DFT results

| Crystal | Symmetry | Case | Functional | Remark | Result | measured |
|---|---|---|---|---|---|---|
| Be3 Ru1 | I4/mmm | - | DFT-r2SCAN | - | formation energy per atom -0.4 eV atom⁻¹ | - |
| Al2 Hf1 O5 | Cmcm | Cu_Al | the study of a defect (r2SCAN, against HSE06's band edges) | - | defect formation energy E_f (E_F at midgap, most favorable chemical potentials) -0.32 eV | - |
| Mo3 W2 | I4/mmm | (103) slab | DFT-r2SCAN | - | electron work function 4.3 eV | - |
| β-ZrSi | - | (111) slab | RPBE | on (111), O next to Zr, H to Si and Zr | RPBE energy barrier for dissociative chemisorption of H₂O(g) 0.00 eV; ΔE‡(H₂O* dissociation, RPBE) 0.56 eV; RPBE transition-state energy for H₂O dissociation 0.00 eV; RPBE dissociative adsorption energy of H₂O (adjacent fragments) -0.88 eV | - |
| ZrSb | Cmcm | - | DFT-r2SCAN | the magnetic order is undecided | maximum on-site magnetic moment 0.08 μ_B; saturation magnetization 0.03 T; absolute spin polarisation at the Fermi level 29 %; magnetic energy difference ΔE = E_other − E_FM (lowest-energy other order) 0.0 meV per magnetic atom | - |
| Ce1 In6 Pt2 Sn1 | I4/mmm | - | r2SCAN+rVV10 | - | net magnetization 0.0 Bohr magnetons per atom | - |
| Cu2 Sn1 Th2 | P4/mbm | (201) slab | DFT-r2SCAN | - | r2SCAN-calculated energy of nondissociative adsorption of CO₂ -2.54 eV | - |
| Co8 Nb8 O48 Sr15 Zn1 | P1 | (120) slab, no spin | r2SCAN+U | - | specific surface energy 1.5 J m⁻² | - |
| pseudowollastonite-type SrGeO₃ | C2/c | - | DFT-r2SCAN | - | calculated density 4.33 g/cm³; signed distance to the hull of all other phases (positive above) -35 meV atom⁻¹; cohesive energy of the solid 5.36 eV atom⁻¹ | SrGeO3 (triclinic, P-1): density = 4.47 g/cm³ (direct density measurement) |
| Na2 O3 Zn2 | P4₃2₁2 | - | DFT-HSE06 | - | formation energy per atom -1.5 eV atom⁻¹ | - |
| Ru2 S3 Se1 | P2₁ | - | DFT-HSE06 | - | theoretical minimum direct band gap 1.76 eV; theoretical band gap with SOC 1.45 eV | - |
| Ba3Si6O12N2 | P-3 | - | derived from HSE06, and from the study of self-trapping (r2SCAN, with the carrier's self-interaction removed), with any spin-orbit correction | - | theoretical band gap (including any spin-orbit correction) minus the self-trapped electron level depth 3.68 eV | - |
| Al4 In2 O9 | P-3c1 | Cᵢ | DFT-r2SCAN | - | relaxation volume of one C interstitial 20.5 Å^3; change in total magnetic moment of the cell on adding one C atom 0.00 μ_B | - |
| La1 Sn5 | Immm | - | r2SCAN+rVV10 | - | calculated density 7.26 g/cm³; signed distance to the hull of all other phases (positive above) 22 meV atom⁻¹; cohesive energy of the solid 3.98 eV atom⁻¹; density of states at the Fermi energy 0.48 per eV per atom | - |
| Br4 In1 Na1 | P2₁2₁2₁ | - | r2SCAN+rVV10 | - | formation energy per atom -1.2 eV atom⁻¹ | - |
| F1 Nb1 O4 Zr1 | P222₁ | - | derived from HSE06, and from the study of self-trapping (r2SCAN, with the carrier's self-interaction removed), with any spin-orbit correction | - | theoretical band gap (including any spin-orbit correction) minus the self-trapped electron level depth 3.12 eV | - |
| CeIr2B | P6222 | (21-30) surface | DFT-r2SCAN | - | specific surface energy 1.7 J m⁻² | - |
| ZrFeSi | Pnma | neutral Fe vacancy, Fe-rich | DFT-r2SCAN | - | formation energy E_f 2.0 eV | - |
| PrIr2Si | I41/amd | - | DFT-r2SCAN | - | calculated density 12.29 g/cm³; signed distance to the hull of all other phases (positive above) -72 meV atom⁻¹; density of states at the Fermi energy 0.29 per eV per atom | - |
| Dy6 S4 Tl1 | Cmcm | - | DFT-r2SCAN | - | calculated density 8.47 g/cm³; signed distance to the hull of all other phases (positive above) -10 meV atom⁻¹; density of states at the Fermi energy 0.43 per eV per atom | - |
| V6IrSi | Pm-3 | (210) surface | DFT-r2SCAN | - | electron work function 4.2 eV | - |
| ZrBi | P63/mmc | - | DFT-r2SCAN | - | shear modulus G 38 GPa; Young modulus 101 GPa | - |
| Zr4BN | P2/m | (001) surface | the study of adsorption in BEEF-vdW (on RPBE's structures) | - | BEEF-vdW ensemble uncertainty in the H adsorption energy 0.12 eV; standard deviation σ_BEEF of the binding energy of adsorbed OH 0.35 eV; BEEF-vdW ensemble spread of the difference between the H* and OH* binding energies 0.24 eV | - |
| LaPtGe | I41md | - | DFT-r2SCAN | - | formation energy per atom -1.2 eV atom⁻¹ | - |
| Cd5TeS4 | I-4m2 | - | r2SCAN+rVV10 | - | calculated density 5.08 g/cm³; signed distance to the hull of all other phases (positive above) 23 meV atom⁻¹; cohesive energy of the solid 2.85 eV atom⁻¹ | - |
| Co8 In1 Zr3 | P3m1 | - | DFT-r2SCAN | - | volume 14 Å³/atom | - |
| Hf1 Si4 Zr5 | P4/m | - | DFT-r2SCAN | - | r²SCAN adsorption energy of F -2.906 eV | - |
| Chevrel-phase NaMo₆Se₈ | - | - | DFT-r2SCAN | - | shear modulus G 16 GPa; Young modulus 42 GPa | - |
| Ag1 Cr2 Te4 | Fd-3m | - | DFT-r2SCAN | - | formation energy per atom -0.4 eV atom⁻¹ | - |
| S7 Sc5 | C2/m | - | DFT-PBEsol | - | calculated density 3.34 g/cm³; signed distance to the hull of all other phases (positive above) 37 meV atom⁻¹; density of states at the Fermi energy 0.22 per eV per atom | - |
| WC-type VN | - | (11-22) slab | DFT-r2SCAN | - | specific surface energy 3.4 J m⁻² | - |
| Co1 Ga2 Hf6 | P-62m | - | DFT-r2SCAN | - | volume 19 Å³/atom | - |